DFT results

[r²SCAN+U] Tl₃UCl₆ (space group P2₁/c): site moments (U) = 2.71 μB
[r2SCAN] Pt2PdIn (space group I-4m2): unscreened plasma energy of free electrons = 5.13 eV, least unscreened plasma energy over polarisations = 4.54 eV, plasmonic quality −ε1/ε2 at 633 nm = 0.19, sunlight absorbed by an opaque piece = 38 %, daylight through a 10 nm film = 21 %, width of hyperbolic range = 0.00 eV
[r2SCAN] Nb₆InSb (space group Pm3̄): log moment slope with log volume = 3.50, hydrostatic bulk modulus = 170 GPa
[r2SCAN] La₂MgAg₃Zn₄ (space group P4̄m2): permittivity at 633 nm (ε1) = -7.7, permittivity at 633 nm (ε2) = 13